Calculated properties

| Crystal | Space group | System | Functional | Remark | Result |
|---|---|---|---|---|---|
| monoclinic AlB$_2$Ga$_2$P$_5$ | No. 8 | - | DFT-LDA | doubtful: it includes the strain energy of another functional's geometry | formation energy -0.3 eV/atom |
| rhombohedral AlSbTeZn | No. 160 | (11$\bar{2}$0) slab, film thickness 8.7 Å | WC | - | theoretical E$_g$^dir 1.653 eV |
| orthorhombic GeLaNNi$_2$ | No. 63 | (100) slab, film thickness 5.5 Å | GGA-PBEsol | - | theoretical band gap E$_g$ 0.0 eV |
| hexagonal Au$_3$Co$_2$Hf$_3$ | No. 189 | - | HSE | doubtful: it includes the strain energy of another functional's geometry | formation energy -0.4 eV/atom |
| tetragonal CrCu$_2$S$_4$ | No. 111 | - | rVV10 | - | polycrystalline shear modulus in the Voigt-Reuss-Hill approximation 15.87 GPa; VRH-averaged elastic modulus E 40.85 GPa; stiffness matrix element C11 106.4 GPa; stiffness matrix element C12 17.45 GPa; stiffness matrix element C13 10.23 GPa; stiffness matrix element C33 36.55 GPa |
| orthorhombic GaNbO$_4$ | No. 30 | (110) slab, film thickness 8.5 Å | GGA-PBEsol | - | specific surface energy 1.2 J m⁻² |
| tetragonal Ga$_2$MgSrZn | No. 119 | (100) slab, film thickness 4.4 Å | HSE12s | doubtful | E$_{vac}$ − E$_F$ 2.9 eV |
| LaPSe | Pnma | (110) surface, 10.3 Å film | HSE | - | electron affinity 3.1 eV |
| rhombohedral CdInSbSe | No. 160 | point defect Zn$_{\mathrm{Cd}}$, 1 out of 7 | r²SCAN | - | ΔE$_{sub}$ 0.2 eV |
| rhombohedral N$_2$Zr$_3$ | No. 160 | (11$\bar{2}$0) slab, film thickness 8.0 Å | HISS | doubtful: it includes the strain energy of another functional's geometry | specific surface energy 2.3 J m⁻² |
| tetragonal Co$_5$Hf$_4$Zr | No. 123 | (101) slab, film thickness 9.2 Å | HSE | - | net spin moment 0.4 μB/atom |
| K3NaNb4O12 | Im-3m | - | GGA-PBEsol | - | formation energy -2.6 eV/atom |
| cubic BPd$_2$Pt$_6$ | No. 225 | point defect Al$_{\mathrm{Pt}}$, 1 out of 24 | r²SCAN | - | ΔE$_{sub}$ -2.3 eV |
| rhombohedral Mg$_2$Pb$_3$S$_4$Se | No. 166 | - | HSEsol | - | theoretical E$_g$^dir 1.442 eV |
| SrCa3Ag4 | Pmm2 | neutral Ag vacancy (next to 2 Ag, 5 Ca and 2 Sr), 32-atom cell | TASK | - | near-Fermi-level density of states (DOS, window half-width ≈ 0.4 eV) 0.516 states/eV per atom |
| hexagonal Al$_5$Ba$_4$CaIn | No. 187 | point defect Si$_{\mathrm{Al}}$ (4-fold site), 1 out of 20 | HSE | - | near-Fermi-level density of states (DOS, window half-width ≈ 0.4 eV) 0.458 states/eV per atom |
| orthorhombic MgS$_3$Zn$_2$ | No. 31 | point defect Sb$_{\mathrm{S}}$ (next to 1 Mg and 3 Zn), 1 out of 12 | HSE | doubtful | cell spin magnetic moment 0.500 μ_B; largest atomic spin magnetic moment 0.235 μ_B |
| rhombohedral C$_4$Nb$_2$TaW | No. 160 | - | GGA-PBEsol | - | formation energy -0.5 eV/atom |
| In3Se2 | Fdd2 | neutral In-on-Se antisite, 30-atom cell | GGA-PBEsol | - | near-Fermi-level density of states (DOS, window half-width ≈ 0.4 eV) 0.288 states/eV per atom |
| tetragonal GeRu$_2$Sn | No. 123 | - | r²SCAN | - | near-Fermi-level density of states (DOS, window half-width ≈ 0.2 eV) 0.206 states/eV per atom; Fermi-surface average of v$_F$ 6.365 10⁵ m/s |
| hexagonal NiSb$_3$Ti$_5$ | No. 193 | point defect Hf$_{\mathrm{Ti}}$ (8-fold site), 1 out of 20 | r²SCAN | - | ΔE$_{sub}$ 0.3 eV |
| tetragonal AlCr$_4$ | No. 87 | - | PET-OMat-S (machine-learned potential) | - | lowest optical phonon frequency at Γ (imaginary shown as negative) 209.9 cm^-1 |
| tetragonal GeHfTi | No. 139 | (001) slab, film thickness 22.1 Å | HSE | - | near-Fermi-level density of states (DOS, window half-width ≈ 0.2 eV) 0.667 states/eV per atom |
| tetragonal Fe$_3$Mn$_3$Ni$_4$ | No. 123 | - | GGA-PBEsol | doubtful | near-Fermi-level density of states (DOS, window half-width ≈ 0.2 eV) 1.156 states/eV per atom; near-E$_F$ spin polarization 32.70 %; polycrystalline shear modulus in the Voigt-Reuss-Hill approximation 126.1 GPa; VRH-averaged elastic modulus E 318.1 GPa; stiffness matrix element C11 441.8 GPa; stiffness matrix element C12 50.14 GPa |